{"compound": "vacuum-separated HfO2 (110) slab containing 2 cation planes and constructed from the tetragonal structure (space group P42/nmc)", "system": "both surfaces with 2 × (2 F in place of one O) per 26 Å² cell each, indexed to a 3.6 Å × 3.6 Å × 5.2 Å cell", "method": "r²SCAN+rVV10", "remark": "not checked against measurements; the film left that phase as it relaxed, and what it became depends on the search; the bare film was held to its symmetry", "total-energy change per oxygen atom of the bare film replaced by 2 F, with uptake of HF and release of H2O (exothermic if negative) [eV]": -3.838}
{"compound": "unsupported 8-cation-layer (011) slab cleaved from ferroelectric o-ZrO2 (Pca21)", "system": "c as the polar axis, 3 surface oxygen exchanged one-for-one for NH on each side per 38 Å² cell", "method": "PBEsol on r²SCAN+rVV10 geometries", "remark": "not checked against measurements; includes the effect of the field from its faces' net charge; it may have no barrier to the lower form; rough, as the bare film leaves this phase; only metastable", "ΔE_rxn of the bare slab with NH3, evolving H2O, per O exchanged for NH (negative if exothermic) [eV]": 1.217}